Calculations on an As_C-Mg_C pair in cubic diamond (C) (charge 0, spin 1/2, about C3v symmetry, nucleus: C with 4 C at 1.53 to 1.54 Å, 6.1 Å from the atom with the most spin, mean of 3 alike) with r2SCAN on HSE06 geometries (remark: in a test radical the isotropic part was over 25% off the all-electron value) yield a ¹³C isotropic hyperfine parameter a_iso of 8.21 MHz and a dipolar part of the ¹³C hyperfine interaction, (A∥ − A_iso)/2 of 0.85 MHz.
With DD-PBE0 on HSE06 geometries, we obtain for Sc on Si's site next to interstitial F in 4H-SiC [P63mc] (4H polytype, charge +1, spin 1/2, on the quasi-cubic site of Si, about Cs symmetry, nucleus: C with 4 Si at 1.87 to 1.90 Å, 2.75 Å from the atom with the most spin, mean of 2 alike) a ¹³C isotropic hyperfine parameter a_iso of 11.3 MHz, a dipolar part of the ¹³C hyperfine interaction, (A∥ − A_iso)/2 of 6.58 MHz and a local spin population from Voronoi analysis of 0.057 electrons.